DFT results

PBE gives NaLiAg8Cl10 (space group P-1, triclinic) an energy of mixing ΔE_mix (reference states: NaAg4Cl5 and LiAg4Cl5, both in space group C2/m) of 0.539 meV/atom.